DFT results

PET-OMAD-S (machine-learned potential) run on (10-11) VW8Mo4 surface (R-3m), 7.6 Å thick film finished: surface energy σ = 3.71 J m⁻²
PBEsol run on (110) Nb2MnPd surface (P4/mmm), 6.1 Å thick film finished: surface energy σ = 2.28 J m⁻²
PET-MAD-S 1.6 (machine-learned potential) run on PdAu4Ag4 (I4/mmm), (001) surface, 4.0 Å film finished: surface energy σ = 1.16 J m⁻²
LDA run on (0001) Ni3Au2In2 surface (R-3m), 6.7 Å thick film (remark: doubtful: it includes the strain energy of another functional's geometry) finished: surface energy σ = 1.45 J m⁻²
HISS run on (100) BaFeSi3 surface (I4mm), 8.5 Å thick film (remark: doubtful: it includes the strain energy of another functional's geometry) finished: surface energy σ = -0.59 J m⁻²
PBEsol run on (100) Pt2Pd4In surface (C2/m), 8.6 Å thick film finished: surface energy σ = 2.11 J m⁻²
PBEsol run on (100) YAgSe2 surface (P-42_1m), 9.9 Å thick film finished: surface energy σ = 0.60 J m⁻²
LDA run on (11-20) LiVSe2 surface (R3m), 6.7 Å thick film (remark: doubtful: it includes the strain energy of another functional's geometry) finished: surface energy σ = 1.08 J m⁻²
PET-MAD-S 1.6 (machine-learned potential) run on (0001) W3Mo2 surface (R-3m), 4.5 Å thick film finished: surface energy σ = 3.78 J m⁻²
optB86b-vdW run on (100) HfTaAu surface (P4/nmm), 10.3 Å thick film (remark: doubtful: it includes the strain energy of another functional's geometry) finished: surface energy σ = 2.40 J m⁻²
vdW-DF run on (110) MgLaCuZn surface (F-43m), 4.9 Å thick film (remark: doubtful: it includes the strain energy of another functional's geometry) finished: surface energy σ = 1.05 J m⁻²
r2SCAN run on Al2BP2As (I-4m2), (100) surface, 3.6 Å film finished: surface energy σ = 0.65 J m⁻²